DFT (r2SCAN) predicts that Fe3GaGe2 (P6/mmm) (face: (1 0 0)) has a surface energy γ of the (100) face with its energetically favored termination of 1.21 J m-2.

DFT (r2SCAN) predicts that Zr4Ir2N (Fd-3m) (face: (1 0 0)) has a surface energy γ of the (100) face with its energetically favored termination of 2.00 J m-2.